DFT results

We ran LDA on Cu4SnSiS6 [#8] and found that its volume is 17.8 Å3/atom.
When PtPdCu6 [P4/mmm] (on the lattice of PtNiCu6) is calculated with r2SCAN, the phonon contribution to the basal-plane electrical resistivity at room temperature is 2.720 μΩ cm, the phonon resistivity ρ_ph parallel to c at room temperature is 2.619 μΩ cm, the dimensionless electron–phonon coupling λ_el-ph is 0.117 and the mean free path of electrons at room temperature is 34.09 nm.